DFT results

Compound, Space group, Case, expt., Functional, Remark, Calculated bandgap [eV]
GaZnCu2Te4, Fmm2, -, -, v2-sregTM, -, 0.00
Fe4Pt3Pd, Pmmm, -, -, r²SCAN, -, 0.00
C6H9GaF3NO, P21/c, -, -, HSE06+D3(BJ), -, 4.83
SbGa3Se4Te2, Cm, -0.8% axial strain in the [100] direction, -, evGW0@r2SCAN, -, 1.47
NiF2, Pa-3, with the lattice vectors of PdF2, unstrained NiF2 (P42/mnm): band gap 9.0 eV, GW (G0W0@HSE06), -, 7.27
Li4Tl2Al2Se3S5, P1, -, -, ωB97X, -, 7.18
ZnIn2GeO6, R3, "-2.4% uniaxial strain along [0001], other dimensions held", -, HSE06, -, 3.36
Ti2Hf3Se9Te, P3m1, under 4.5 GPa, -, HSE06, -, 0.00
NiCe, Cmcm, -, "band gap 0 eV (a metal, no gap)", HISS, -, 0.00
I2Br, C2, -, -, HSE06+D3, doubtful: it relaxed to a cell whose proportions differ from the given one's by over 8%, 2.26
C8O4S2, Pca21, -, -, HSE06+D3(BJ), -, 2.28
ZnHg3Te4, Fmm2, -, -, HSE06, -, 0.41
GaTi3N2, P63/mmc, under 5 GPa, -, HSE06, -, 0.00
Mn2GeI6, P-31m, -, -, rev-vdW-DF2, -, 1.30
ZrSe3, -, "two-dimensional (2D) nanosheet, +2.4% in-plane biaxial strain", -, LDA, -, 0.42
Mg4SSe2Te, C222, -1.6% axial strain in the [001] direction, -, HSE06, -, 3.18
CsAs4N3O6, P6/mmm, shear strain of +1.8% between the [1-100] and [11-20] directions, -, CAM-B3LYP, -, 6.87
Ga2AuAgO4, C2, -, -, DD-PBE0, -, 1.92
Al3GaMg2O8, R3m, -, -, GW (G0W0@r2SCAN), -, 6.62
L12 AlCu3, -, -, -, LDA, -, 0.00
La2STeH2, P-3m1, +1% axial strain in the [1-100] direction, -, GW (G0W0@r2SCAN), -, 3.03
AlN, F-43m, under 12 GPa, "AlN (zincblende, F-43m) at ambient pressure: band gap 5.4 eV (298 K)", SCAN+rVV10, -, 3.95
Ni3P2, P-4m2, +1% axial strain in the [100] direction, -, PBEsol+DMFT, -, 0.00
Cs2InCl5, P4/mmm, -, -, MN12-SX, -, 3.81
SnIn2NiO6, R3, -, -, MS1, -, 1.07
RhLiSi2, P21/m, -, -, HSEsol, -, 0.00
CaC2, I4/mmm, -, -, HSE06, -, 2.44
C12H36Cl12O6S6Tc3, P-1, under 3 GPa, -, HSE06, -, 2.92
TiZr3Se8, P-43m, -, -, r²SCAN, -, 0.52
Pt6Mn5Al, C2/m, -, -, HSE06, not the ground state, 0.00
Mn6Te5S, R3, -0.8% uniaxial strain along [11-20], -, LDA, doubtful: the gap is so narrow that the bands may be crossed or inverted, 0.02
NbTaI6Br2, C2, -1.5% axial strain in the [010] direction, -, LDA, doubtful: the gap is so narrow that the bands may be crossed or inverted, 0.06